aqueous C2HO4⁻ (singlet, protonated at carboxyl O; ligand, in any protonation state: oxalate) was studied in ωB97M-V/SMD//B3LYP-D4 with no outer waters, where its most negative donor atom charge (IAO) equals -0.72 e and its IAO charge on the most positive H equals 0.426 e.

Within ωB97M-V/SMD//B3LYP-D4 with no outer waters, C4H13N3 in water (singlet; ligand, in any protonation state: diethylenetriamine) is found to have a most negative donor atom charge (IAO) of -0.73 e and an IAO charge on the most positive H of 0.298 e.

C3H10N2 in water (singlet; ligand, in any protonation state: 1,3-diaminopropane) was studied in ωB97M-V/SMD//B3LYP-D4 with no outer waters, where its most negative donor atom charge (IAO) equals -0.72 e and its IAO charge on the most positive H equals 0.289 e.

the aqueous C9H6NO⁻ ion (singlet; ligand, in any protonation state: 8-hydroxyquinolinate) was studied in ωB97M-V/SMD//B3LYP-D4 with no outer waters, where its most negative donor atom charge (IAO) equals -0.83 e.

Within ωB97M-V/SMD//B3LYP-D4 with no outer waters, C2H5NO2 in water (singlet, protonated at O on N and amide N; ligand, in any protonation state: acetohydroxamate) is found to have a most negative donor atom charge (IAO) of -0.68 e and an IAO charge on the most positive H of 0.414 e.

Within ωB97M-V/SMD//B3LYP-D4 with no outer waters, H4SiO4 in water (singlet, protonated at O ×4; ligand, in any protonation state: silicate) is found to have a most negative donor atom charge (IAO) of -0.92 e and an IAO charge on the most positive H of 0.428 e.

Within ωB97M-V/SMD//B3LYP-D4 with no outer waters, C3H7NO3 in water (singlet, protonated at alcohol O and amine N; ligand, in any protonation state: L-serinate) is found to have a most negative donor atom charge (IAO) of -0.75 e and an IAO charge on the most positive H of 0.405 e.

Within ωB97M-V/SMD//B3LYP-D4 with no outer waters, the aqueous C2H7O7P2⁻ ion (singlet, closed by a hydrogen bond from an acidic OH to another of its oxygens, protonated at alcohol O and phosphoryl O ×3; ligand, in any protonation state: 1-hydroxyethane-1,1-diphosphonate) is found to have a most negative donor atom charge (IAO) of -1.09 e and an IAO charge on the most positive H of 0.434 e.